DFT results

formula, space group, case, functional, average volume per atom [Å³ per atom]
Ge2SSe3, Cm, (001) in-plane biaxial strain of -2.4%, HSE06+D3(BJ), 26
BaPt3Cu2 intermetallic, P6/mmm, -, OFR2, 18